compound; case; theory; remark; (EF − E_CBM)_SOC − (EF − E_CBM)_noSOC for the rigid-band pristine host with the same number of electrons [eV]
Te-doped 3C-SiC (F-43m) with 3.12% of the Si sites substituted (1.5×10²¹ cm⁻³); neutral dopants in a periodic supercell, lattice constants fixed at the undoped r2SCAN values, -43m site symmetry; r²SCAN; "not checked against measurements; another form is close in energy, and other methods may prefer it"; 0.000
H-doped β-Ga2O3 (C2/m, 2.78% of O sites substituted, 1.6×10²¹ cm⁻³); periodic array of neutral dopants, site beside 3 Ga (1 of them tetrahedral), at the undoped r2SCAN lattice, site symmetry m; r²SCAN; "not checked against measurements; another form is close in energy, and other methods may prefer it"; 0.000